At the harmonic transition-state theory on rev-vdW-DF2 level, the elementary step NiCl2* → NiCl* + Cl* on NiAl(110) (Al/Ni termination, CH3CH(CH2)CH3 precoverage 3.2 nm⁻²) (A = 0.94 nm²) (remark: this method missed its lab check on clean surfaces' barriers; it may split as it lands) shows a log₁₀ of the forward rate constant kf (s⁻¹) at 200 °C of 9.0, a log₁₀ of the forward rate constant kf (s⁻¹) at 300 °C of 9.8 and a log₁₀ of the forward rate constant kf (s⁻¹) at 400 °C of 10.3.
According to harmonic transition-state theory on optB88-vdW//rev-vdW-DF2, the reaction TiCpCl3* + SiCl3* → TiCpCl2* + SiCl4* on Si-terminated C49-TiSi2(021) (axes a < c < b) (remark: the same calculation in rev-vdW-DF2 missed its lab check on barriers; an adsorbed state has a lower form, perhaps behind a barrier; a lower path, on which other bonds change too, may exist) has a log10(kf/s⁻¹) at 200 °C, per site at unit coverages of -3.7, a log10(kf/s⁻¹) at 300 °C, per site at unit coverages of -1.0 and a log10(kf/s⁻¹) at 400 °C, per site at unit coverages of 1.0.
According to harmonic transition-state theory on rev-vdW-DF2, SiH(CH3)3* → Si(CH3)3* + H* on Ir(111) precovered with 7.8 Cl/nm² (A = 1.03 nm²) (remark: this method missed its lab check on clean surfaces' barriers; the search may have missed a lower arrangement of the layer; may be too fast, as any rise to the separated fragments isn't counted) has a log₁₀ of the forward rate constant kf (s⁻¹) at 200 °C of 6.4, a log₁₀ of the forward rate constant kf (s⁻¹) at 300 °C of 7.1 and a log₁₀ of the forward rate constant kf (s⁻¹) at 400 °C of 7.5.
According to harmonic transition-state theory on r2SCAN+rVV10//rev-vdW-DF2, the reaction AlF3* → AlF2* + F* on Al-terminated Ni2Al3(10-11) (remark: the same calculation in rev-vdW-DF2 missed its lab check on barriers) has a log₁₀ of the forward rate constant kf (s⁻¹) at 200 °C of 4.3, a log₁₀ of the forward rate constant kf (s⁻¹) at 300 °C of 5.9, a log₁₀ of the forward rate constant kf (s⁻¹) at 400 °C of 7.0, a log10 of the reverse rate constant in s⁻¹ at 300 °C, per site at unit coverages of 9.3 and a log10 of the reactive sticking probability at 300 °C of 0.0.
At the harmonic transition-state theory on rev-vdW-DF2 level, SiBrCl* → SiCl* + Br* on the Si-terminated Mo5Si3(110) surface (remark: this method missed its lab check on barriers) shows a log₁₀ of the forward rate constant kf (s⁻¹) at 200 °C of 6.6, a log₁₀ of the forward rate constant kf (s⁻¹) at 300 °C of 7.7, a log₁₀ of the forward rate constant kf (s⁻¹) at 400 °C of 8.4 and a log10 of the reverse rate constant in s⁻¹ at 300 °C, per site at unit coverages of 3.6.
At the harmonic transition-state theory on rev-vdW-DF2 level, the reaction Cu(iPr-amd)* → Cu* + iPr-amd* on Al-terminated θ-CuAl2(001) precovered with 16.4 H per nm² (1.83 nm² cell, iPr-amd: N,N'-diisopropylacetamidinate) (remark: this method missed its lab check on clean surfaces' barriers; the surface itself rearranges; the layer rearranges into a higher form than its reference, and a lower one may exist; may include a further rebuilding of the surface; the barrier may be far too high, as the top wasn't joined to the reactant; no saddle, as the path falls straight to the products; may be too fast, as any rise to the separated fragments isn't counted) shows a log₁₀ of the forward rate constant kf (s⁻¹) at 200 °C of -4.0, a log₁₀ of the forward rate constant kf (s⁻¹) at 300 °C of -1.2 and a log₁₀ of the forward rate constant kf (s⁻¹) at 400 °C of 0.7.
At the harmonic transition-state theory on optB88-vdW//rev-vdW-DF2 level, the reaction SiCl2* → SiCl* + Cl* on Si-terminated Mo3Si(110) precovered with 14.8 F per nm² (1.35 nm² cell) (remark: the same calculation in rev-vdW-DF2 missed its lab check on clean surfaces' barriers; the surface itself rearranges; the layer rearranges into a lower form than its reference; the layer has a lower arrangement that the search missed; the barrier may be too high, as the path starts above the reactants' lowest state; counts from the reactant's rearranged layer; the top may be too high, as its layer is in a higher form than the reactant's; may include a further rebuilding of the surface; only an estimate, as no saddle converged) shows a log₁₀ of the forward rate constant kf (s⁻¹) at 200 °C of -2.1, a log₁₀ of the forward rate constant kf (s⁻¹) at 300 °C of 0.3 and a log₁₀ of the forward rate constant kf (s⁻¹) at 400 °C of 1.9.
At the harmonic transition-state theory on RPBE//rev-vdW-DF2 level, CH3CH2I(ads) → C2H5(ads) + I(ads) on Mo(110) at a CH2CHCHCH2 precoverage of 1.8 nm⁻² (A = 1.12 nm²) (remark: the layer has a lower arrangement that the search missed; the saddle is mainly another motion than the bond's breaking; further bonds break past the saddle) shows a log₁₀ of the forward rate constant kf (s⁻¹) at 200 °C of 10.7, a log₁₀ of the forward rate constant kf (s⁻¹) at 300 °C of 11.1, a log₁₀ of the forward rate constant kf (s⁻¹) at 400 °C of 11.3 and a log10 of the reverse rate constant in s⁻¹ at 300 °C, per site at unit coverages of -2.7.
At the harmonic transition-state theory on rev-vdW-DF2 level, the reaction Pt(CH3)3(Cp)* → Pt(cyclo[CCHCHCHCH])(CH3)3* + H* on Si-terminated PtSi(011) (axes b < a < c) precovered with 2.5 H per nm² (A = 1.58 nm²) (remark: this method missed its lab check on clean surfaces' barriers; may be too fast, as any rise to the separated fragments isn't counted) shows a log₁₀ of the forward rate constant kf (s⁻¹) at 200 °C of 7.4, a log₁₀ of the forward rate constant kf (s⁻¹) at 300 °C of 8.2 and a log₁₀ of the forward rate constant kf (s⁻¹) at 400 °C of 8.8.
At the harmonic transition-state theory on rev-vdW-DF2 level, the decomposition of surface-bound CH3C(O)CHC(CH2)O to surface-bound CH3C(O)CHCCH2 and O on Si-terminated IrSi(011) (b < a < c) bearing an Si precoverage of 15.3 per nm² (A = 1.57 nm²) (remark: this method missed its lab check on clean surfaces' barriers; the surface itself rearranges; an adsorbed state may be short-lived; the barrier may be too high, as the path starts above the reactants' lowest state; the layer is metastable) shows a log₁₀ of the forward rate constant kf (s⁻¹) at 200 °C of 1.9, a log₁₀ of the forward rate constant kf (s⁻¹) at 300 °C of 4.0 and a log₁₀ of the forward rate constant kf (s⁻¹) at 400 °C of 5.4.
At the harmonic transition-state theory on r2SCAN+rVV10//rev-vdW-DF2 level, the elementary step RhCl3* → RhCl2* + Cl* on RhAl(110) (Al/Rh termination, C2H5 precoverage 4.9 nm⁻²) (A = 1.01 nm²) (remark: the same calculation in rev-vdW-DF2 missed its lab check on clean surfaces' barriers; the layer rearranges into a higher form than its reference, and a lower one may exist; may be too fast, as any rise to the separated fragments isn't counted; further bonds break past the saddle) shows a log₁₀ of the forward rate constant kf (s⁻¹) at 200 °C of 12.2, a log₁₀ of the forward rate constant kf (s⁻¹) at 300 °C of 12.5, a log₁₀ of the forward rate constant kf (s⁻¹) at 400 °C of 12.6 and a log10 of the probability of reaction per impinging gas molecule at 300 °C, provided the layer does not block it of 0.0.
At the harmonic transition-state theory on optB88-vdW//rev-vdW-DF2 level, the splitting of surface-bound Al(C2H5)(acac) into Al(C2H5) and acac adsorbates on the RuAl(110) surface terminated by aluminum and ruthenium (acac: acetylacetonate) (remark: the same calculation in rev-vdW-DF2 missed its lab check on barriers; DFT didn't follow the whole path) shows a log₁₀ of the forward rate constant kf (s⁻¹) at 200 °C of 4.8, a log₁₀ of the forward rate constant kf (s⁻¹) at 300 °C of 6.5, a log₁₀ of the forward rate constant kf (s⁻¹) at 400 °C of 7.6 and a log10 of the reverse rate constant in s⁻¹ at 300 °C, per site at unit coverages of 11.1.
According to harmonic transition-state theory on optB88-vdW//rev-vdW-DF2, the reaction Si2H6* → 2 SiH3* on Ru(10-15) precovered with 8.9 O per nm² (1.35 nm² cell) (remark: the same calculation in rev-vdW-DF2 missed its lab check on clean surfaces' barriers; it may split as it lands; the layer rearranges into a higher form than its reference, and a lower one may exist; the search may have missed a lower arrangement of the layer) has a log₁₀ of the forward rate constant kf (s⁻¹) at 200 °C of 6.9, a log₁₀ of the forward rate constant kf (s⁻¹) at 300 °C of 7.9 and a log₁₀ of the forward rate constant kf (s⁻¹) at 400 °C of 8.7.
According to harmonic transition-state theory on optB88-vdW//rev-vdW-DF2, the reaction SiCl4* → SiCl3* + Cl* on Si-terminated CoSi2(111) precovered with 3.4 acac per nm² (1.49 nm² cell, acac: acetylacetonate) (remark: the same calculation in rev-vdW-DF2 missed its lab check on clean surfaces' barriers; the surface itself rearranges; the layer rearranges into a lower form than its reference; the layer has a lower arrangement that the search missed; the barrier may be too high, as the path starts above the reactants' lowest state; counts from the reactant's rearranged layer; the top may be too high, as its layer is in a higher form than the reactant's; the barrier may be too low, as DFT didn't follow the whole path; may be too fast, as any rise to the separated fragments isn't counted) has a log₁₀ of the forward rate constant kf (s⁻¹) at 200 °C of 7.0, a log₁₀ of the forward rate constant kf (s⁻¹) at 300 °C of 8.1 and a log₁₀ of the forward rate constant kf (s⁻¹) at 400 °C of 8.9.
According to harmonic transition-state theory on rev-vdW-DF2, the reaction Rh(MeCp)(chd)* → Rh(cyclo[CH2CHCHCHCHCH])(MeCp)* + H* on Rh(211) precovered with 7.3 CO per nm² (1.78 nm² cell, chd: 1,3-cyclohexadiene) (remark: this method missed its lab check on clean surfaces' barriers; the barrier may be too low, as DFT didn't follow the whole path; may be too fast, as any rise to the separated fragments isn't counted) has a log₁₀ of the forward rate constant kf (s⁻¹) at 200 °C of 8.1, a log₁₀ of the forward rate constant kf (s⁻¹) at 300 °C of 9.1, a log₁₀ of the forward rate constant kf (s⁻¹) at 400 °C of 9.9 and a log10 of the probability of reaction per impinging gas molecule at 300 °C, provided the layer does not block it of 0.0.
According to harmonic transition-state theory on rev-vdW-DF2, the reaction Al(hfac)I* → Al(hfac)* + I* on Al/Cu-terminated η2-CuAl(001) (axes b < c < a) (hfac: hexafluoroacetylacetonate) (remark: this method missed its lab check on barriers) has a log₁₀ of the forward rate constant kf (s⁻¹) at 200 °C of 8.3, a log₁₀ of the forward rate constant kf (s⁻¹) at 300 °C of 9.1, a log₁₀ of the forward rate constant kf (s⁻¹) at 400 °C of 9.6 and a log10 of the reverse rate constant in s⁻¹ at 300 °C, per site at unit coverages of 11.1.
At the harmonic transition-state theory on rev-vdW-DF2 level, the reaction Al(CH3CH(CH2)CH3)2(CH3)* → Al(CH3CH(CH2)CH3)(CH3)* + CH3CH(CH2)CH3* on Al-terminated D023-ZrAl3(110) (remark: this method missed its lab check on barriers; no saddle, as the path falls straight to the products) shows a log₁₀ of the forward rate constant kf (s⁻¹) at 200 °C of 11.8, a log₁₀ of the forward rate constant kf (s⁻¹) at 300 °C of 12.0, a log₁₀ of the forward rate constant kf (s⁻¹) at 400 °C of 12.2, a log10 of the reverse rate constant in s⁻¹ at 300 °C, per site at unit coverages of 9.7 and a log10 of the reactive sticking probability at 300 °C of 0.0.
According to harmonic transition-state theory on r2SCAN+rVV10//rev-vdW-DF2, AlH(CH3)2* → AlH(CH3)* + CH3* on Al-terminated Al3Ta(110) with 8.6 CH3O nm⁻² preadsorbed (A = 1.4 nm²) (remark: the same calculation in rev-vdW-DF2 missed its lab check on clean surfaces' barriers; the surface itself rearranges; the layer rearranges into a higher form than its reference, and a lower one may exist; an adsorbed state may be short-lived; the layer has a lower arrangement that the search missed; only an estimate, as no saddle converged) has a log₁₀ of the forward rate constant kf (s⁻¹) at 200 °C of 1.6, a log₁₀ of the forward rate constant kf (s⁻¹) at 300 °C of 3.3 and a log₁₀ of the forward rate constant kf (s⁻¹) at 400 °C of 4.5.
At the harmonic transition-state theory on optB88-vdW//rev-vdW-DF2 level, the reaction Rh(cyclo[CCHCHCHCH])(C2H4)2* → Rh(C2H4)2* + cyclo[CCHCHCHCH]* on Si-terminated MnP-type RhSi(011) (axes b < a < c) (remark: the same calculation in rev-vdW-DF2 missed its lab check on barriers; an adsorbate's ring lies on the surface, and has nearly left its metal; the saddle has no imaginary mode on a rigid slab; the barrier may be too low, as DFT didn't follow the whole path) shows a log₁₀ of the forward rate constant kf (s⁻¹) at 200 °C of 3.7, a log₁₀ of the forward rate constant kf (s⁻¹) at 300 °C of 5.2 and a log₁₀ of the forward rate constant kf (s⁻¹) at 400 °C of 6.2.
At the harmonic transition-state theory on r2SCAN+rVV10//rev-vdW-DF2 level, the reaction Hf(CH3NCH2)(N(CH3)2)2(Cp)* → Hf(N(CH3)2)2(Cp)* + CH3NCH2* on Si-terminated HfSi(210) (axes b < c < a) (remark: the same calculation in rev-vdW-DF2 missed its lab check on barriers; no saddle was found on the path) shows a log₁₀ of the forward rate constant kf (s⁻¹) at 200 °C of 10.2, a log₁₀ of the forward rate constant kf (s⁻¹) at 300 °C of 11.0, a log₁₀ of the forward rate constant kf (s⁻¹) at 400 °C of 11.5 and a log10 of the reverse rate constant in s⁻¹ at 300 °C, per site at unit coverages of 2.7.
At the harmonic transition-state theory on r2SCAN+rVV10//rev-vdW-DF2 level, *CF4 → *CF3 + *F over Co(0001) (remark: the same calculation in rev-vdW-DF2 missed its lab check on barriers) shows a log₁₀ of the forward rate constant kf (s⁻¹) at 200 °C of -1.7, a log₁₀ of the forward rate constant kf (s⁻¹) at 300 °C of 1.0, a log₁₀ of the forward rate constant kf (s⁻¹) at 400 °C of 2.8, a log10 of the reverse rate constant in s⁻¹ at 300 °C, per site at unit coverages of -5.2 and a log10 of the reactive sticking probability at 300 °C of -12.0.
At the harmonic transition-state theory on optB88-vdW//rev-vdW-DF2 level, the W(110) surface reaction step Al(CH3)3(s) + WO2Cl2(s) → Al(CH3)3Cl(s) + WO2Cl(s), with (s) denoting an adsorbed surface species (remark: the same calculation in rev-vdW-DF2 missed its lab check on barriers; a pose with a barely broken bond is lower; close to its periodic image, so may depend on the cell's size; only an estimate, as no saddle converged; further bonds break past the saddle) shows a log10(kf/s⁻¹) at 200 °C, per site at unit coverages of -5.2, a log10(kf/s⁻¹) at 300 °C, per site at unit coverages of -2.0 and a log10(kf/s⁻¹) at 400 °C, per site at unit coverages of 0.3.
At the harmonic transition-state theory on RPBE//rev-vdW-DF2 level, the reaction HfH(cyclo[CCHCHCHCH])Cp(NH)Cl* → HfHCp(NH)Cl* + cyclo[CCHCHCHCH]* on Hf/N-terminated HfN(100) (remark: the saddle has no imaginary mode on a rigid slab) shows a log₁₀ of the forward rate constant kf (s⁻¹) at 200 °C of -6.3, a log₁₀ of the forward rate constant kf (s⁻¹) at 300 °C of -3.0, a log₁₀ of the forward rate constant kf (s⁻¹) at 400 °C of -0.6 and a log10 of the reverse rate constant in s⁻¹ at 300 °C, per site at unit coverages of 1.5.
At the harmonic transition-state theory on r2SCAN+rVV10//rev-vdW-DF2 level, the elementary step *SiBr3I → *SiBr2I + *Br on tetragonal-phase MoSi2(110) with mixed Mo/Si termination (remark: the same calculation in rev-vdW-DF2 missed its lab check on barriers; the barrier may be too low, as DFT didn't follow the whole path) shows a log₁₀ of the forward rate constant kf (s⁻¹) at 200 °C of 9.0, a log₁₀ of the forward rate constant kf (s⁻¹) at 300 °C of 9.6, a log₁₀ of the forward rate constant kf (s⁻¹) at 400 °C of 10.0, a log10 of the reverse rate constant in s⁻¹ at 300 °C, per site at unit coverages of 2.9 and a log10 of the reactive sticking probability at 300 °C of 0.0.
According to harmonic transition-state theory on rev-vdW-DF2, the reaction SiCl2OCH3* → SiClOCH3* + Cl* on Si-terminated ZrSi2(021) (axes c < a < b) (remark: this method missed its lab check on barriers) has a log₁₀ of the forward rate constant kf (s⁻¹) at 200 °C of 4.5, a log₁₀ of the forward rate constant kf (s⁻¹) at 300 °C of 5.9, a log₁₀ of the forward rate constant kf (s⁻¹) at 400 °C of 7.0 and a log10 of the reverse rate constant in s⁻¹ at 300 °C, per site at unit coverages of 2.5.
At the harmonic transition-state theory on optB88-vdW//rev-vdW-DF2 level, the reaction NiCp2* + H* → Ni(Cp)* + CpH* on Ni/Si-terminated NiSi(111) precovered with 2.6 H per nm² (A = 1.54 nm²) (remark: the same calculation in rev-vdW-DF2 missed its lab check on clean surfaces' barriers; the layer rearranges into a higher form than its reference, and a lower one may exist; the path may rise further; the barrier may be too low, as DFT didn't follow the whole path; only an estimate, as no saddle converged; may be too fast, as any rise to the separated fragments isn't counted) shows a log10(kf/s⁻¹) at 200 °C, per site at unit coverages of 2.8, a log10(kf/s⁻¹) at 300 °C, per site at unit coverages of 4.6 and a log10(kf/s⁻¹) at 400 °C, per site at unit coverages of 5.8.
At the harmonic transition-state theory on optB88-vdW//rev-vdW-DF2 level, the reaction Sc(Me-amd)3* + H* → Sc(Me-amd)2* + HMe-amd* on Sc/Si-terminated ScSi(010) (axes c < a < b) (HMe-amd: N,N'-dimethylacetamidine, Me-amd: N,N'-dimethylacetamidinate) (remark: the same calculation in rev-vdW-DF2 missed its lab check on barriers; the saddle is only one stage's, and another may be higher; DFT didn't follow the whole path) shows a log10(kf/s⁻¹) at 200 °C, per site at unit coverages of -4.4, a log10(kf/s⁻¹) at 300 °C, per site at unit coverages of -1.3, a log10(kf/s⁻¹) at 400 °C, per site at unit coverages of 0.8 and a log10 of the reverse rate constant in s⁻¹ at 300 °C, per site at unit coverages of 4.2.
At the harmonic transition-state theory on RPBE//rev-vdW-DF2 level, HCl* → Cl* + H* on Si-terminated NiSi2(111) with 5.2 Cl/nm² preadsorbed (A = 1.15 nm²) shows a log₁₀ of the forward rate constant kf (s⁻¹) at 200 °C of 8.2, a log₁₀ of the forward rate constant kf (s⁻¹) at 300 °C of 8.9, a log₁₀ of the forward rate constant kf (s⁻¹) at 400 °C of 9.4 and a log10 of the reverse rate constant in s⁻¹ at 300 °C, per site at unit coverages of 2.4.